At the r2SCAN+DMFT at 600 K with a fixed double counting, paramagnetic level, FeNi₁₁Al₄ (I4/mmm) (double counting: fixed, kelvin: 600) shows a gap in the paramagnetic DMFT spectral function of 0.0 eV.
At the r2SCAN+DMFT at 600 K with a fixed double counting, paramagnetic level, Fe₂Co₄NiAl₃ (R3̄m) (double counting: fixed, kelvin: 600) shows a gap in the paramagnetic DMFT spectral function of 0.0 eV, a largest PM-state long-lived site magnetic moment along one axis calculated with DMFT of 2.48 Bohr magnetons and a largest equal-time local moment along one axis in DMFT of 2.71 Bohr magnetons.
According to r2SCAN+DMFT at 600 K with a fixed double counting, paramagnetic, NbMn₂Co₄Sb₄ (P4/mmm) (double counting: fixed, kelvin: 600) has a gap in the paramagnetic DMFT spectral function of 0.0 eV, a largest PM-state long-lived site magnetic moment along one axis calculated with DMFT of 3.88 Bohr magnetons and a largest equal-time local moment along one axis in DMFT of 3.98 Bohr magnetons.
At the r2SCAN+DMFT at 600 K with a fixed double counting, paramagnetic level, Ta₃Co₁₆ (P6₃/m) (double counting: fixed, kelvin: 600) shows a gap in the paramagnetic DMFT spectral function of 0.0 eV.
At the r2SCAN+DMFT at 600 K with no U on the anions, paramagnetic level, CuHfF₇ (P2₁) (double counting: following, kelvin: 600) shows a gap in the paramagnetic DMFT spectral function of 2.2 eV, a largest PM-state long-lived site magnetic moment along one axis calculated with DMFT of 1.54 Bohr magnetons and a largest equal-time local moment along one axis in DMFT of 1.64 Bohr magnetons.
According to r2SCAN+DMFT at 600 K, paramagnetic, SrNbO3 (I4/mcm) (double counting: following, kelvin: 600) has a gap in the paramagnetic DMFT spectral function of 0.0 eV and a DFT+DMFT mass enhancement factor of 1.24.